Computed values

1. bare Mo(110) versus 4H-SiC(0001), with one OH on each top Si atom, initial uptake of MoCl5 after the inhibitor aniline (100 Pa; a full layer wherever it stays), precursor at 10 Pa: transition-state theory on rev-vdW-DF2//r2SCAN+rVV10 (no better than guessing on published processes) (remark: this method missed its lab check on sticking probabilities; first steps on ideal surfaces, not a film's selectivity; this approach missed its lab check on selectivity; uptake on hydroxylated SiC may be too high) decades of uptake selectivity, Mo(110) over hydroxylated SiC, at 400 °C 5.3, decades of uptake selectivity, Mo(110) over hydroxylated SiC, at 550 °C 4.6